DFT results

Compound & System & Theory & Remark & ³¹P HFC A$_{xx}$ (principal value of smallest magnitude) [MHz] & ³¹P A-tensor principal component of second-largest magnitude [MHz] & Largest-magnitude principal value of the ³¹P hyperfine tensor [MHz] \\
\hline
ZB InP & H$_{i}$ center, charge 0, spin 1/2, about C3v symmetry, nucleus: P with 1 H at 1.46 Å and 3 In at 2.57 Å, 3.02 Å from the atom with the most spin & HSE & this charge is never the stable one; the isotropic part lacks core polarization & 253 & 301 & 301 \\
cubic GaP & (V$_{Ga}$ + H$_{i}$) complex, charge -1, spin 1/2, about Cs symmetry, nucleus: P with 4 Ga at 2.36 to 2.38 Å, 3.8 Å from the atom with the most spin & HSE & the isotropic part lacks core polarization & 17.9 & 18.7 & 66.2 \\